{"compound": "W31Ru", "space_group": "Fm-3m", "method": "r2SCAN meta-GGA", "rigidity modulus [GPa]": 156, "E [GPa]": 402}
{"compound": "AlB2-type MnB2", "space_group": "P6/mmm", "method": "r2SCAN meta-GGA", "rigidity modulus [GPa]": 166, "E [GPa]": 388}
{"compound": "Ag1 Ga3 N20 O56", "space_group": "P1, No. 1", "method": "r2SCAN+rVV10", "rigidity modulus [GPa]": 8, "E [GPa]": 20}
{"compound": "thorium monophosphide", "space_group": "Fm-3m, No. 225", "method": "DFT (PBEsol)", "rigidity modulus [GPa]": 57, "E [GPa]": 147}
{"compound": "Ga1 Mn1 Ni2", "space_group": "P4/mmm, No. 123", "method": "r2SCAN meta-GGA", "rigidity modulus [GPa]": 81, "E [GPa]": 209}
{"compound": "Ti2ZnIn", "space_group": "P4/mmm", "method": "DFT (PBEsol)", "rigidity modulus [GPa]": 54, "E [GPa]": 141}
{"compound": "Ag1 Al3 Ca3 Ge2", "space_group": "P-62m, No. 189", "method": "r2SCAN+rVV10", "rigidity modulus [GPa]": 41, "E [GPa]": 98}
{"compound": "Co1 Ni1 Zr2", "space_group": "Amm2, No. 38", "method": "r2SCAN meta-GGA", "rigidity modulus [GPa]": 32, "E [GPa]": 88}